Calculated properties

- α-cristobalite SiO2(101) with 4.9 single silanols per nm², band of the antisymmetric C-H stretch of CH3 bonded to C (8 modes per cell) at the reacting site after the step O-SiMe3* + [AlMe2(OiPr)]2 → O-Al2Me3(OiPr)2* + SiMe4 (earlier: SiMe3(NMe2) binds at O-H and loses NMe2 as HNMe2), 1.6 nm² cell: rev-vdW-DF2 (remark: the product may have lower forms) avg. bond length (stretching bonds) 1.102 Å
- reaction TiCpCl3(g) + 2 SiHCl3(g) + 2 H2(g) → TiSi(s) + SiCl4(g) + CpH(g) + 5 HCl(g): ωB97M-V with measured sublimation enthalpies and rev-vdW-DF2's formation energy of the solid (remark: this method missed its lab check) reaction enthalpy at 298 K 3.90 eV
- amorphous In-Ga-Zn-O (In:Ga:Zn = 1:3:6), O atom (bonded to 1 In and 2 Ga; to 1 In, 2 Ga and 1 Zn without the defect; 2.93 Å from the defect) at an O vacancy with one H 4.2 Å away (charge -1; as H on metal; the missing O was bonded to 1 Ga and 3 Zn; the metals nearest to the vacant site are Zn at 1.4 Å, Zn at 1.4 Å, Zn at 1.6 Å, Zn at 3.4 Å and Zn at 3.4 Å): r2SCAN meta-GGA (remark: not checked against measurements; a learned potential made the glass; metals trap two of the electrons, and in HSE06 such forms are almost never as stable as charge +1; without the cell's charged background, about 0.2 eV higher per unit of positive charge; with the core hole its sign may differ) ΔE_B(O 1s, initial state) with respect to the pristine-film O average -0.29 eV, O 1s binding energy shift in the initial-state approximation, relative to the same atom without the defect -0.22 eV
- SiO2/Si0.5Ge0.5(001) strained to Si, O atom (bonded to 2 Si at 1.64 to 1.65 Å with an angle of 157°; 2.6 Å from the defect's centre; 2.2 Å into the amorphous SiO2 from the interface) at an O vacancy (charge 0; 3.0 Å into the amorphous SiO2 from the interface) in a stack: HSE06 ΔSCF (remark: atoms' shifts narrowly missed their lab check; one small model of the interface; the alloy is an ordered stand-in) O 1s BE shift vs. the same atom without the defect -0.29 eV
- oxygen interstitial near the heterointerface of an amorphous HfO2 film on amorphous Al2O3, 0.9 Å into the amorphous Al2O3 from interface 2, bonded to 2 O in charge +2 and to 2 Al + 2 Hf in charge -2, E_F at the VBM of amorphous HfO2, vs. O2 molecules: r2SCAN meta-GGA (remark: one site in one model; includes a wider rearrangement of the stack; the defect moves or rebonds away from this site; not converged with the cell's size; not checked against measurements) ΔE_f, charge state -1 1.90 eV
- H-passivated Si(111) (one H per top-layer Si) after substitution of Br for H at 7.8 nm⁻², recoil ejection of SiBr from the surface, individual trajectory after a 16.16 eV surface-normal kick toward the vacuum on SiBr as a whole, linked to the slab by 3 Si–Si bonds, its Si located 2.23 Å below the uppermost atom, 1.15 nm² cell at 0 K: r2SCAN molecular dynamics height gain of the SiBr after 81.03 fs 3.54 Å, height gain of the SiBr after 95.47 fs 4.05 Å, height gain of the SiBr after 110.36 fs 4.56 Å
- amorphous In-Ga-Zn oxide (In:Ga:Zn = 1:4:1), O atom (bonded to 3 Ga at 1.84 to 2.13 Å), defect-free, quenched sample 8: HSE06 on r2SCAN geometries (remark: such values missed their lab check; a learned potential made the glass) ¹⁷O quadrupolar coupling constant C_Q 6.20 MHz
- the reaction HfCp2NCl* → HfCp2N* + Cl* on Hf/N-terminated HfN(100): rev-vdW-DF2 (remark: this method missed its lab check) E_TS − E_IS, with the adsorbed reactant as initial state 0.92 eV
- amorphous In-Ga-Zn-O (In:Ga:Zn = 4:1:1), Ga atom (bonded to 4 O at 1.80 to 1.87 Å), no defects, quench #6: HSE06 on r2SCAN geometries (remark: such values missed their lab check; a learned potential made the glass) C_Q(⁷¹Ga) -17.1 MHz
- pre-reactive complex of the abstraction ZrF4 + SiCl3 → ZrF3 + SiCl3F in the gas phase, spin doublet: PW6B95-D3(BJ)//ωB97X-D3(BJ) (remark: not checked against measurements) 298 K enthalpy referenced to the isolated reactants -20.8 kJ/mol
- ordered Mg0.75Cd0.25Te in P-43m, Gd-for-Mg substitution (Gd_Mg), alloy with an ordered atomic arrangement: HSE06 hybrid DFT distance between Gd and its nearest neighbor Te in the +1 charge state 2.94 Å, Δr(Gd) from the lattice site, q = +1 0.02 Å, distance between Gd and its nearest neighbor Te in the -1 charge state 2.96 Å, Δr(Gd) from the lattice site, q = -1 0.34 Å
- Si(CH3)3(N(CH3)2)(g) + GeH4(g) → SiH(CH3)3(g) + GeH3N(CH3)2(g): transition-state theory with Eckart tunneling on ωB97M-V//ωB97X-D3(BJ) (remark: not checked against measurements) log10 of the fraction of collisions leading to reaction at 100 °C (high-pressure limit) -29.3, log10 of the fraction of collisions leading to reaction at 200 °C (high-pressure limit) -24.3, log10 of the fraction of collisions leading to reaction at 300 °C (high-pressure limit) -21.0, log10 of the fraction of collisions leading to reaction at 400 °C (high-pressure limit) -18.6